Simulation summary

* CdNa2Br4 [Pbam, #55]: r2SCAN meta-GGA optical dielectric constant calculated with r2SCAN 3.26
* VMg4O5 [R-3m, #166]: r2SCAN+U largest site-resolved magnetic moment 2.17 μ_B, saturation magnetization 0.00 T, energy gain of the FM state over the most stable alternative spin configuration -284 meV per magnetic atom
* In7BiSb2Te6 [P1, #1]: HSE06, with r2SCAN's spin-orbit correction calculated photodiode E_g 0.70 eV
* SnTi3C2 MAX phase: r2SCAN meta-GGA heat of formation -0.89 eV/atom